Simulation summary

## H2O* → OH* + H* on Ru(0001) precovered with 2.9 PF3/nm², slab area 1.02 × 10⁻¹⁴ cm² per cell
harmonic transition-state theory on optB88-vdW//rev-vdW-DF2 results
remark: the same calculation in rev-vdW-DF2 missed its lab check on clean surfaces' barriers
log10(kf/s⁻¹) at 200 °C: 4.1
log10(kf/s⁻¹) at 300 °C: 5.5
log10(kf/s⁻¹) at 400 °C: 6.5
log₁₀(k_−1/s⁻¹), reverse step, per site with θ = 1 for each reacting adsorbate, T = 300 °C: 2.5

## O3* → O2* + O* on Ir(111) precovered with 7.8 CO/nm², slab area 1.03 × 10⁻¹⁴ cm² per cell
harmonic transition-state theory on RPBE//rev-vdW-DF2 results
remark: the layer rearranges into a higher form than its reference, and a lower one may exist; an adsorbed state may be short-lived; it may split as it lands; no saddle, as the path falls straight to the products
log10(kf/s⁻¹) at 200 °C: 12.6
log10(kf/s⁻¹) at 300 °C: 12.6
log10(kf/s⁻¹) at 400 °C: 12.7